DFT results

Ru(CH₃C(CH)C(CH₂)CH₃)/Ru(101̄1) by rev-vdW-DF2 -> net Bader charge of the adsorbate -0.42 e, ΔΦ upon adsorption (1 adsorbate per 0.93 nm²) -0.96 eV, wavenumber of the stiffest harmonic adsorbate mode 3060 1/cm
MoHCp(CO) adsorbed on Mo(110) by rev-vdW-DF2 -> net Bader charge of the adsorbate -1.17 e, ΔΦ upon adsorption (1 adsorbate per 1.12 nm²) -0.59 eV, wavenumber of the stiffest harmonic adsorbate mode 3156 1/cm
SiHF/CoSi₂(111) (Si-terminated) by rev-vdW-DF2 -> net Bader charge of the adsorbate 0.12 e, ΔΦ upon adsorption (1 adsorbate per 1.12 nm²) 0.05 eV, wavenumber of the stiffest harmonic adsorbate mode 2145 1/cm
CCHCH₂CHCCCH₂CO adsorbate on Ir(111) by rev-vdW-DF2 -> net Bader charge of the adsorbate -0.75 e, ΔΦ upon adsorption (1 adsorbate per 1.03 nm²) -0.89 eV, wavenumber of the stiffest harmonic adsorbate mode 3038 1/cm
SiI₂OH on Si-terminated tetragonal MoSi₂(112) by rev-vdW-DF2 (remark: some starts fell apart, so it may be short-lived) -> net Bader charge of the adsorbate -0.28 e, ΔΦ upon adsorption (1 adsorbate per 1.24 nm²) -0.01 eV, wavenumber of the stiffest harmonic adsorbate mode 3406 1/cm
NH2 adsorbed on Si-terminated ZrSi2(021) (axes c < a < b) by rev-vdW-DF2 -> net Bader charge of the adsorbate -0.72 e, ΔΦ upon adsorption (1 adsorbate per 0.92 nm²) -0.54 eV, wavenumber of the stiffest harmonic adsorbate mode 3429 1/cm
Rh(cyclo[C(CHCH3)CHCHCHCH])(chd) adsorbed on Rh(211), chd: 1,3-cyclohexadiene by rev-vdW-DF2 (remark: some starts fell apart, so it may be short-lived) -> net Bader charge of the adsorbate -0.24 e, ΔΦ upon adsorption (1 adsorbate per 1.78 nm²) -0.86 eV, wavenumber of the stiffest harmonic adsorbate mode 3108 1/cm
W(110) with adsorbed MoF₆ and no other surface species or termination layer, adsorbed as the whole molecule, 0.88 per square nanometre by r²SCAN+rVV10 (remark: partly dissociated, with a bond stretched by over 18%; at best metastable, as a reacted form is lower in r2SCAN+rVV10) -> net Bader charge of the adsorbate -1.71 e, Δφ upon adsorption 0.96 eV, adsorbate magnetic moment, Hirshfeld spin analysis, magnitude 1.22 Bohr magnetons